Crystal; Case; Functional; Quadrupole coupling eQVzz/h of ¹⁴N [MHz]; Net spin on the atom (in its Voronoi cell) [electrons]
wurtzite AlN; nearest-neighbor Zn_Al–Mg_Al pair, charge -1, spin 1/2, about Cs symmetry, nucleus: N with 2 Al at 1.86 Å, 1 Mg at 2.05 Å and 1 Zn at 2.11 Å, with the most spin; r2SCAN on HSE06 geometries; 5.24; 0.573